Calculations on C15 Co2Hf in Fd-3m with r²SCAN yield a G of 90 GPa and an E of 233 GPa.

With r²SCAN, we obtain for C3NTa4 in Pm-3m a G of 213 GPa and an E of 530 GPa.